Compound  Symmetry  System  Functional  Result
R8 Ge  -  neutral germanium self-interstitial (Ge_i), calculated in a cell of 32 atoms  PBEsol  density of states within about 0.4 eV of the Fermi level 0.268 states/eV per atom
Sc3CuS3Se2  P-62m, hexagonal  -  MACE-MPA-0 (machine-learned potential)  bulk modulus 43 GPa
Ga4Te2SeS  P3m1  -  PBE+D3(BJ)  lattice constant a 3.900 Å; lattice constant c 32.16 Å
Sn2Ge7Si3  P3m1  -  PBE  formation energy 0.08 eV per atom